| Compound | System | Theory | Remark | Bader charge of the attacked As [e] | Bader charge of the leaving As [e] | Bader charge of the molecule's Cl [e] | Bader charge of the transferred H [e] |
|---|---|---|---|---|---|---|---|
| amorphous As2Se3 | reaction As-As + HCl → As-Cl + H-As of one molecule with one As-As bond, at one 2.48 Å bond picked as typical, with the attacked As bonded to 2 Se and 1 As, and the leaving As to 2 Se and 1 As at angles of 97° and 102° to the bond, in the product | r²SCAN+rVV10 | a learned potential made the glass; the attacked bond doesn't fully break | 0.62 | 0.59 | -0.56 | -0.18 |